Compound & Case & Functional & Remark & Result \\
\hline
inward diffusion of C at the Al-terminated Al3Ta(110) surface & 1.4 C atoms/nm², from its most stable site on the surface to that up to 2.15 Å deep & BEEF-vdW on rescaled rev-vdW-DF2 geometries & not checked against measurements & overall barrier (without zero-point energy) 1.17 eV \\
outward diffusion of C at the Si/Ti-terminated C54-TiSi2(131) surface & axes a < b < c, 1.4 C atoms/nm², from its most stable site 2.15 to 4.3 Å deep to that up to 2.15 Å deep & r2SCAN+rVV10 on rescaled rev-vdW-DF2 geometries & not checked against measurements & overall barrier (without zero-point energy) 0.62 eV \\
Ta(110) with 0.8×10¹⁴ Cl/cm² on its terrace & etch step *TaCl + *Cl → TaCl2(g) (the Ta is an adatom, and takes Cl from the terrace), A = 1.23 nm² per surface cell & RPBE//r2SCAN+rVV10 & not checked against measurements; a higher saddle may lie on the way; its electronic state is in doubt; the open-shell product is less sure & overall barrier (largest rise from any state to a later one, desorption included) 4.27 eV \\
(101) surface of α-cristobalite SiO₂ with 4.9 Q³ silanols per nm² & reaction Sn-O-H* + LaCp3 → Sn-O-La(C5H5)2* + CpH (next cycle's ligand exchange; following O-H* + SnCl4 → O-SnCl3* + HCl and then O-SnCl3* + H2O → O-SnCl2(OH)* + HCl and then O-SnCl2(OH)* + H2O → O-SnCl(OH)2* + HCl and then O-SnCl(OH)2* + H2O → O-Sn(OH)3* + HCl; the grafted Sn is bonded to one O and one OH of the surface), lateral cell size 1.63 nm² & RPBE//r2SCAN+rVV10 & r2SCAN+rVV10 missed its lab check on barriers; the path ends above the lowest product, and the step's own rise may be far lower; the starting surface has a lower form & overall barrier (largest rise from any state to a later one, desorption included) 0.82 eV \\
B in-diffusion at Si-terminated ZrSi₂(021) & lattice constants c < a < b, 1.6 B atoms/nm², from the most stable on-surface site down to the most stable site within 2.58 Å of the surface & BEEF-vdW on rescaled rev-vdW-DF2 geometries & not checked against measurements; the saddle leads to a state with a displaced host atom & overall barrier (without zero-point energy) 1.27 eV \\
inward diffusion of H at the Al-terminated NiAl(100) surface & 1.5 H atoms/nm², from its most stable site on the surface to that up to 2.15 Å deep & BEEF-vdW on rescaled rev-vdW-DF2 geometries & not checked against measurements & overall barrier (without zero-point energy) 1.55 eV \\
hydroxylated α-Al₂O₃ substrate, (0001) face, bridging OH site density 15.3 nm⁻² & reaction O-AlBr2* + H2O → O-AlBr(OH)* + HBr (co-reactant's ligand exchange; following O-H* + AlBr3 → O-AlBr2* + HBr; the grafted Al is bonded to one O and two OH of the surface), lateral cell area of 1.37 nm² & RPBE//r2SCAN+rVV10 & r2SCAN+rVV10 missed its lab check on barriers; a lower path may exist; other bonds change too; the saddle may be that of another motion & overall barrier (largest rise from any state to a later one, desorption included) 0.43 eV \\
β-Si₃N₄(0001) terminated with 6.0 NH₂/nm² and 6.0 NH/nm² & etch step (*N)2(*NH)SiF + HF(g) + HF(g) → (*N)(*NH)SiF2 + *NH + HF(g) (HF breaking the Si-N back bond (to *N), with a second HF as the proton's relay), A = 1.50 nm² per surface cell & HSE06-D3(BJ)//r2SCAN+rVV10 & r2SCAN+rVV10 missed its lab check on barriers; a barrierless path may exist; a better way to the gas may need less; a higher saddle may lie on the way; the saddle covers only part of the step & overall barrier (largest rise from any state to a later one, desorption included) 1.77 eV \\
outward B diffusion step at the RuAl(110) surface terminated by Al and Ru & 1.3 B/nm², most stable site at 2.15–4.3 Å depth → most stable site at depth ≤ 2.15 Å & r2SCAN+rVV10 on rescaled rev-vdW-DF2 geometries & not checked against measurements; the slab may have a lower magnetic state & overall barrier (without zero-point energy) 1.02 eV \\
hydroxylated β-Ga2O3(010), with 5.8 terminal OH and 5.8 bridging OH per nm² & reaction O-H* + Zr(NMe2)4 → O-Zr(NMe2)3* + HNMe2 (first ligand exchange), 1.37 nm² cell & rev-vdW-DF2//r2SCAN+rVV10 & r2SCAN+rVV10 missed its lab check on barriers; a barrierless path may exist; a surface atom is also pulled from its site; other bonds change too; the path ends above the lowest product, and the step's own rise may be far lower & overall barrier (largest rise from any state to a later one, desorption included) 0.84 eV \\
(001) surface of monoclinic HfO₂, hydroxylated with 7.6 bridging OH per nm² & reaction O-H* + (O)2Zr(C5H5)(NMe2)* → (O)3Zr(C5H5)* + HNMe2 (later ligand exchange; following O-H* + ZrCp(NMe2)3 → O-Zr(C5H5)(NMe2)2* + HNMe2 and then O-H* + O-Zr(C5H5)(NMe2)2* → (O)2Zr(C5H5)(NMe2)* + HNMe2; the grafted Zr is bonded to three O of the surface), lateral cell size 1.06 nm² & r2SCAN+rVV10 & this method missed its lab check on barriers; a higher saddle may lie on the way; the path ends above the lowest product, and the step's own rise may be far lower & overall barrier (largest rise from any state to a later one, desorption included) 1.90 eV \\
outward N diffusion at Al₃Ti(110) (Al-terminated) & initial state: most stable site 2.15–5 Å deep, final state: most stable subsurface site down to 2.15 Å, moving atom: the most weakly adsorbed of 4 N per cell (5.7 nm⁻²), others remain adsorbed & r2SCAN+rVV10 on rescaled rev-vdW-DF2 geometries & not checked against measurements; a lower route may have been missed & overall barrier (without zero-point energy) 0.97 eV \\
outward diffusion of O at the Ti(0001) surface & 1.9 O atoms/nm², from its most stable site 2.15 to 4.3 Å deep to that up to 2.15 Å deep & BEEF-vdW on rescaled rev-vdW-DF2 geometries & the same calculation in rev-vdW-DF2 missed its lab check; magnetic, but relaxed without spin; a lower route may have been missed & overall barrier (without zero-point energy) 2.09 eV \\
out-diffusion of fluorine at the (111) face of molybdenum & absorbed F (up to 2.15 Å deep) to adsorbed, each in its lowest-energy site, 1.9 atoms/nm² & BEEF-vdW on rescaled rev-vdW-DF2 geometries & not checked against measurements & overall barrier (without zero-point energy) 0.70 eV \\
outward N diffusion step at the CoSi(100) surface terminated by Co and Si & nitrogen overlayer of 5.1 atoms/nm² (4 per cell), most loosely bound atom migrating from its most stable interstitial site in the top 2.15 Å to its most stable adsorption site, others left adsorbed & r2SCAN+rVV10 on rescaled rev-vdW-DF2 geometries & not checked against measurements; the slab may have a lower magnetic state; magnetic, but relaxed without spin; the saddle leads to a state with a displaced host atom & overall barrier (without zero-point energy) 0.36 eV \\
inward diffusion of H at the Si-terminated MnP-structured RhSi(011) surface & b<a<c axes, the most weakly bound of 8 adsorbed H atoms per cell (10.1 atoms/nm²), the others staying on the surface, from the minimum-energy site in the 0–2.15 Å depth range to the minimum-energy site in the 2.15–4.3 Å depth range & rev-vdW-DF2 & not checked against measurements & overall barrier (without zero-point energy) 0.58 eV; zero-point correction to the barrier -0.04 eV; rate prefactor (300 °C) 1.1e+13 s⁻¹ \\